Calculated properties

[r²SCAN+rVV10] POBr2F (P21/c), (010) surface: surface energy = 0.14 J/m²
[r2SCAN meta-GGA] orthorhombic FeGaO3: stabilization energy of the best altermagnetic state over the best non-altermagnetic state = -10.2 meV per magnetic atom